DFT results

cubic CuIrHfSc (F4̄3m), (110)-oriented surface, film thickness 4.5 Å by r2SCAN -> work function φ 3.64 eV
Al₃CuNi, (11-20) film, ~8 Å thick, outermost Al replaced by Mg by PBEsol -> work function φ 3.47 eV
tetragonal NiRu₄Zr₅ (P4/mmm), (110)-oriented surface, film thickness 9.1 Å by HSE06 -> work function φ 4.20 eV
ZrTi3Te8 (R-3m), sheet, 1 layer by LDA -> work function φ 5.11 eV
BaFeSi3, (100) film, about 8 Å thick (on the ordered crystal's own axes), with Ni for the outermost Fe by vdW-DF-cx -> work function φ 3.07 eV
trigonal CoRh (P3̄m1), (101̄0)-oriented surface, film thickness 4.5 Å by r2SCAN (remark: doubtful: this method may have relaxed the cell to another structure than the given one) -> work function φ 4.79 eV
InPd₂Y₂, (100) film, ~8 Å thick, outermost Pd replaced by Ge by HSE06 -> work function φ 3.51 eV
monoclinic Sn₃InAg (C2/m), (001)-oriented surface, film thickness 11.6 Å by LDA -> work function φ 4.32 eV
SrAu2Ag2 (I4/mmm), (100) surface, 4.1 Å film by vdW-DF3-opt2 -> work function φ 4.01 eV
orthorhombic Al₅Pd₂Ba (Immm), (010)-oriented surface, film thickness 11.0 Å by r2SCAN+rVV10 -> work function φ 3.57 eV
cubic IrYb (Pm3̄m), (110)-oriented surface, film thickness 11.6 Å by r2SCAN -> work function φ 3.63 eV
trigonal Cu₂Ag (P3₁12), (112̄0)-oriented surface, film thickness 8.4 Å by HSEsol -> work function φ 4.36 eV
tetragonal Ga₂Y₂Mg (P4/mbm), (100)-oriented surface, film thickness 11.0 Å by HISS+SOC -> work function φ 3.23 eV
orthorhombic CoHfSi₂ (Cmcm), (001)-oriented surface, film thickness 5.8 Å by HSEsol -> work function φ 4.60 eV
Ti3Ru2 (P4/mmm), (110) surface, 4.3 Å film by r2SCAN -> work function φ 4.20 eV
hexagonal Sn₃Pd₂PtY₃ (P6̄2m), (101̄0)-oriented surface, film thickness 6.4 Å by r2SCAN+SOC -> work function φ 3.22 eV
rhombohedral PdMgSrBa (R3m), (112̄0)-oriented surface, film thickness 6.9 Å by AM05 -> work function φ 1.86 eV
tetragonal AgPd₅ (P4/mmm), (101)-oriented surface, film thickness 10.7 Å by HISS -> work function φ 4.89 eV
tetragonal AgSc₃Mg₄ (P4/mmm), (110)-oriented surface, film thickness 12.3 Å by r2SCAN -> work function φ 3.82 eV
tetragonal AlGaBa (P4/nmm), (100)-oriented surface, film thickness 11.1 Å by N12-SX (remark: doubtful) -> work function φ 2.51 eV
CoNi2Se4 (C2/m), (001) surface, 10.6 Å film by HSE06 -> work function φ 5.26 eV
orthorhombic Zn₂AuCa (Cmcm), (001)-oriented surface, film thickness 10.2 Å by HSE06 -> work function φ 3.77 eV
NbPt3, (100) film, about 9 Å thick, with Ni for the outermost Pt by HSE03 -> work function φ 4.35 eV
monoclinic MoTiSe₄ (Cm), sheet, 1L by vdW-DF3-opt2 -> work function φ 5.85 eV